Calculated properties

| Crystal | System | Functional | Remark | I 3d5/2 binding energy shift relative to I bonded to Hf in gas-phase HfI4 [eV] | I 3d5/2 initial-state shift vs. Hf-bound I in HfI4(g) [eV] | Electronic relaxation part of the iodine 3d5/2 XPS shift, referenced to I attached to Hf in HfI4 vapour [eV] |
|---|---|---|---|---|---|---|
| a-HfO2 (6.7 OH/nm²) | I atom (bonded to Hf, and to Hf of the surface) of intact adsorbed HfI4, coverage 0.84 per nm² | r2SCAN ΔSCF on r2SCAN+rVV10 geometries | not checked against measurements; one small patch, and a learned potential made the glass | -2.74 | -1.70 | -1.04 |